Calculated properties

We ran DFT (r2SCAN) on Na5Tl2O5 [C2/m] and found that its energy of formation is -1.21 eV per atom.
We ran DFT (r2SCAN) on Cu2MgLa8 [C2/m] and found that its reflectance (450 nm) is 62 %, its reflectance (550 nm) is 68 %, its reflectance (633 nm) is 68 % and its reflectance (650 nm) is 68 %.